DFT results

Calculations on C2H6 adsorbed on the Al/Ir-terminated IrAl(110) surface with r2SCAN+rVV10//rev-vdW-DF2 (remark: the same calculation in rev-vdW-DF2 missed its lab check on binding energies) yield a harmonic-oscillator adsorption free energy at 10 Pa, 200 °C of 0.68 eV, a harmonic-oscillator adsorption free energy at 10 Pa, 300 °C of 0.87 eV and a harmonic-oscillator adsorption free energy at 10 Pa, 400 °C of 1.05 eV.

Calculations on adsorbed SiH3F on Si-terminated NiSi2(111) with rev-vdW-DF2 yield an adsorbate F–Si bond length of 1.61 Å and an adsorbate Si–H bond length of 1.49 Å.